DFT results

Substitutional Ge in face-centered cubic Pt was studied in RPBE (remark: the same calculation in PBEsol missed its lab check), where its isotropic principal value of the elastic dipole (positive if it expands the crystal) equals -0.4 eV.
Within a collision-limit estimate on PBE0-D3(BJ), the gas-phase reaction [Mo(OMe)5]2 → 2 Mo(OMe)5 (remark: not checked against measurements; a ground state's spin is unsure; at the collision or kT/h limit) is found to have a log10 of an upper bound on the high-pressure rate constant in s⁻¹ (400 °C) of 13.1.